Task: estimate the r2SCAN+rVV10 result for perovskite CaTiO3 with 1 Ca for Ti and 1 O vacancy in 8 formula units (lowest arrangement found, stress-free, space group P1) (remark: not checked against measurements).
Answer: CN_eff(Ti) 5.4, maximum displacement of titanium atoms from their ideal sites 0.25 Å and maximum displacement of oxygen atoms from their ideal sites 0.76 Å